| compound | system | method | remark | ΔE_ads relative to the clean surface (positive = weaker adsorption) [eV] |
|---|---|---|---|---|
| SiHCl3 on Si-terminated CoSi2(111) with 3.4 acac nm⁻² preadsorbed | 1.49 nm² cell, acac: acetylacetonate | RPBE//rev-vdW-DF2 | the same calculation in rev-vdW-DF2 missed its lab check on clean surfaces; the layer rearranges into a lower form than its reference; the layer has a lower arrangement that the search missed; the clean surface's cell may differ in width | -0.02 |
| HCOO on Ru(10-15) in the presence of preadsorbed acac (1.8 ligands/nm²) | 1.69 nm² cell, acac: acetylacetonate | rev-vdW-DF2 | this method missed its lab check on clean surfaces; the clean surface's cell may differ in width | -0.18 |
| COOH on Mo(321) in the presence of preadsorbed acac (1.8 ligands/nm²) | 1.67 nm² cell, acac: acetylacetonate | rev-vdW-DF2 | this method missed its lab check on clean surfaces; the layer has a lower arrangement that the search missed; the clean surface's cell may differ in width | -0.06 |
| H2 adsorbate on the Al3Sc(111) slab with mixed Al–Sc termination and a pre-existing Al adlayer of 16.4 atoms/nm² | surface cell area 1.16 nm² | RPBE//rev-vdW-DF2 | the same calculation in rev-vdW-DF2 missed its lab check on clean surfaces; it binds differently on the clean surface | 0.10 |
| SiH2CH3 adsorbed on Ni/Si-terminated NiSi(111) precovered with 1.9 acac per nm² | 1.54 nm² cell, acac: acetylacetonate | RPBE//rev-vdW-DF2 | the same calculation in rev-vdW-DF2 missed its lab check on clean surfaces; the clean surface's cell may differ in width | 0.42 |
| SiH3Cl on Si-terminated NbSi2(10-12) with 5.2 I atoms per nm² preadsorbed | surface cell area 1.53 nm² | RPBE//rev-vdW-DF2 | the same calculation in rev-vdW-DF2 missed its lab check on clean surfaces; an adsorbed state may be short-lived; it binds differently on the clean surface | 0.50 |
| HCOO adsorbed on the (211) face of rhodium with an existing adlayer of 1.7 EtCp/nm² | surface cell area 1.78 nm² | r2SCAN+rVV10//rev-vdW-DF2 | the same calculation in rev-vdW-DF2 missed its lab check on clean surfaces; the slab's lower magnetic state isn't used; the clean surface's cell may differ in width | -0.12 |
| SiHCl2 adsorbed on Si-terminated tetragonal MoSi2(112) precovered with 3.6 (Cp) per nm² | surface cell area 1.65 nm² | rev-vdW-DF2 | this method missed its lab check on clean surfaces; the layer rearranges into a higher form than its reference, and a lower one may exist; an adsorbed state may be short-lived; the search may have missed a lower arrangement of the layer; the clean surface's cell may differ in width | 1.07 |
| SiH3N(CH3)2 adsorbed on Si-terminated IrSi(011) (axes b < a < c) precovered with 7.6 Cl per nm² | surface cell area 1.57 nm² | optB88-vdW//rev-vdW-DF2 | the same calculation in rev-vdW-DF2 missed its lab check on clean surfaces; it may split as it lands; a pose with a barely broken bond is lower; an adsorbed state may be short-lived; it binds differently on the clean surface | 0.87 |
| Ni(CH2CHCH2)2 adsorbed on Ni-terminated δ-Ni2Si(100) (axes b < a < c) precovered with 6.7 CH3 per nm² | 1.05 nm² cell | RPBE//rev-vdW-DF2 | the same calculation in rev-vdW-DF2 missed its lab check on clean surfaces; it binds differently on the clean surface | 1.64 |
| adsorbed SiHCl3 on the mixed Ru/Si-terminated (110) surface of CsCl-type RuSi with a precoverage of 7.2 Cl atoms per nm² | surface cell area 0.97 nm² | RPBE//rev-vdW-DF2 | the same calculation in rev-vdW-DF2 missed its lab check on clean surfaces; an adsorbed state may be short-lived; it may split as it lands; it binds differently on the clean surface | -0.29 |
| I(ads) on Ir(111) precovered with C5H5 at 1.9 groups/nm² | surface cell area 1.61 nm² | RPBE//rev-vdW-DF2 | the same calculation in rev-vdW-DF2 missed its lab check on clean surfaces; the layer has a lower arrangement that the search missed; the clean surface's cell may differ in width | 0.36 |